PET-OMAD-S (machine-learned potential) gives Ta<sub>5</sub>WN<sub>6</sub> in Cm a lowest optical phonon at the zone centre (negative if imaginary) of 153.6 cm⁻¹.

DFT-PBEsol predicts that Mg<sub>2</sub>CdZnTe<sub>4</sub> in Cm (remark: doubtful: it includes the strain energy of another functional's geometry) has a formation energy of -0.58 eV per atom.